{"compound": "luzonite-type In3GaAs4", "space_group": "P-43m", "system": "interstitial Be", "method": "r²SCAN+rVV10", "relaxation volume of one Be interstitial [Å3]": 19.0, "net cell magnetic moment change ΔM for one added Be atom [μ_B]": 0.39}
{"compound": "rhombohedral GdScO2", "space_group": "R-3m", "system": "Be interstitial (Be_i)", "method": "r²SCAN", "relaxation volume of one Be interstitial [Å3]": 6.1, "net cell magnetic moment change ΔM for one added Be atom [μ_B]": 0.06}